Calculated properties

reaction NiCp(NO)* → Ni(Cp)* + NO* on Al/Ni-terminated NiAl(110) precovered with 4.3 C2H5 per nm², 0.94 nm² cell by RPBE//rev-vdW-DF2 (remark: the barrier may be too high, as the path starts above the reactants' lowest state; the layer rearranges into a higher form than its reference, and a lower one may exist) → energy of the transition state relative to the gas-phase reactant 1.83 eV, energy of the transition state less that on the clean surface, both relative to the gas 1.75 eV
elementary step SiH3Cl* → SiH3* + Cl* on tetragonal MoSi2(112) (Si termination) with CO pre-adsorbed at 9.7 per nm², 1.24 nm² cell by rev-vdW-DF2 (remark: this method missed its lab check on clean surfaces' barriers; the layer has a lower arrangement that the search missed; the surface itself rearranges; counts from the reactant's rearranged layer; the top may be too high, as its layer is in a higher form than the reactant's; may include a further rebuilding of the surface; only an estimate, as no saddle converged) → energy of the transition state relative to the gas-phase reactant 1.61 eV
reaction SiH3N(CH3)2* → N(CH3)2* + SiH3* on Si-terminated CoSi2(111) precovered with 3.4 acac per nm², 1.49 nm² cell, acac: acetylacetonate by RPBE//rev-vdW-DF2 (remark: the layer has a lower arrangement that the search missed; the surface itself rearranges; counts from the reactant's rearranged layer; the top may be too high, as its layer is in a higher form than the reactant's) → energy of the transition state relative to the gas-phase reactant 3.83 eV
reaction PtCl2(CO)2* → PtCl2(CO)* + CO* on Si-terminated PtSi(011) (axes b < a < c) precovered with 3.8 N(CH3)2 per nm², 1.58 nm² cell by r2SCAN+rVV10//rev-vdW-DF2 (remark: the same calculation in rev-vdW-DF2 missed its lab check on clean surfaces' barriers; any barrier to entering the layer is left out; DFT didn't follow the whole path) → energy of the transition state relative to the gas-phase reactant -0.86 eV
the reaction Mo(CH2CHCH2)Cp(CO)2* → Mo(CH2CHCH2)(CO)2* + (Cp)* on Mo(321) precovered with 1.8 (Cp) per nm², 1.67 nm² cell by rev-vdW-DF2 (remark: this method missed its lab check on clean surfaces' barriers; the barrier may be far too high, as the path may not begin at the reactant's lowest pose; a lower path, on which other bonds change too, may exist; only an estimate, as no saddle converged) → energy of the transition state relative to the gas-phase reactant -0.34 eV
SiH2Cl2* dissociation to SiHCl2* + H* over F-precovered (15.4 nm⁻²), Si-terminated C54-TiSi2(111), 1.36 nm² cell by r2SCAN+rVV10//rev-vdW-DF2 (remark: the same calculation in rev-vdW-DF2 missed its lab check on clean surfaces' barriers; the layer has a lower arrangement that the search missed; the surface itself rearranges; counts from the reactant's rearranged layer; may include a further rebuilding of the surface) → energy of the transition state relative to the gas-phase reactant 1.02 eV
reaction CO* → C* + O* on Si-terminated NbSi2(10-12) precovered with 11.7 O per nm², 1.53 nm² cell by optB88-vdW//rev-vdW-DF2 (remark: the same calculation in rev-vdW-DF2 missed its lab check on clean surfaces' barriers; the layer has a lower arrangement that the search missed; the surface itself rearranges; may include a further rebuilding of the surface; any barrier to entering the layer is left out) → energy of the transition state relative to the gas-phase reactant -0.95 eV
CH3OH* dissociation to CH3O* and H* on the Rh(111) surface with 1.9 preadsorbed EtCp ligands per nm², 1.57 nm² cell by optB88-vdW//rev-vdW-DF2 (remark: the same calculation in rev-vdW-DF2 missed its lab check on clean surfaces' barriers; any barrier to entering the layer is left out) → energy of the transition state relative to the gas-phase reactant 0.10 eV
N2H4(ads) → 2 NH2(ads) on Ru(0001) with 5.9 preadsorbed O atoms per nm², surface cell area 1.02 nm² by RPBE//rev-vdW-DF2 (remark: any barrier to entering the layer is left out) → energy of the transition state relative to the gas-phase reactant -0.46 eV
CH3CH2I* → CH3CHI* + H* on Ir(111) already carrying 7.8 × 10¹⁴ CO/cm², 1.03 nm² cell by r2SCAN+rVV10//rev-vdW-DF2 (remark: the same calculation in rev-vdW-DF2 missed its lab check on clean surfaces' barriers; the barrier may be too high, as the path starts above the reactants' lowest state; the layer rearranges into a higher form than its reference, and a lower one may exist) → energy of the transition state relative to the gas-phase reactant 0.44 eV, energy of the transition state less that on the clean surface, both relative to the gas 1.08 eV
the reaction Al(C2H5)3* → Al(C2H5)2* + C2H5* on Al/Sc-terminated Al3Sc(111) precovered with 6.9 Cl per nm², 1.16 nm² cell by rev-vdW-DF2 (remark: this method missed its lab check on clean surfaces' barriers; the layer rearranges into a higher form than its reference, and a lower one may exist; any barrier to entering the layer is left out) → energy of the transition state relative to the gas-phase reactant -0.40 eV
surface Co(CH2CHCH2)(CO)3 splitting into Co(CO)3 and CH2CHCH2, all adsorbed, on Co/Si-terminated CoSi(100) precovered with 2.6 CH2CHCH2 per nm², 1.56 nm² cell by r2SCAN+rVV10//rev-vdW-DF2 (remark: the same calculation in rev-vdW-DF2 missed its lab check on clean surfaces' barriers; any barrier to entering the layer is left out; the slab's lower magnetic state isn't used) → energy of the transition state relative to the gas-phase reactant -0.61 eV
RhF6* → RhF5* + F* on Al/Rh-terminated RhAl(110) with 3.0 preadsorbed CH3CH(CH2)CH3 per nm², 1.01 nm² cell by RPBE//rev-vdW-DF2 (remark: further bonds break past the saddle) → energy of the transition state relative to the gas-phase reactant -5.62 eV
SiHCl3* → SiHCl2* + Cl* on Si-terminated tetragonal WSi2(112) with 14.5 preadsorbed Si atoms/nm², 1.24 nm² cell by RPBE//rev-vdW-DF2 (remark: the search may have missed a lower arrangement of the layer; the saddle is mainly another motion than the bond's breaking) → energy of the transition state relative to the gas-phase reactant 0.85 eV
reaction Rh(CH2CHCH2)(CO)2* → Rh(CH2CHCH2)(CO)* + CO* on Si-terminated MnP-type RhSi(011) (axes b < a < c) precovered with 7.6 CH3 per nm², 1.58 nm² cell by RPBE//rev-vdW-DF2 (remark: the barrier may be far too high, as the path may not begin at the reactant's lowest pose; the layer rearranges into a higher form than its reference, and a lower one may exist; the search may have missed a lower arrangement of the layer) → energy of the transition state relative to the gas-phase reactant 3.31 eV
reaction Cu(Me-amd)* → Cu* + Me-amd* on Al-terminated θ-CuAl2(001) precovered with 15.7 Al per nm², 1.46 nm² cell, Me-amd: N,N'-dimethylacetamidinate by rev-vdW-DF2 (remark: this method missed its lab check on clean surfaces' barriers) → energy of the transition state relative to the gas-phase reactant -4.38 eV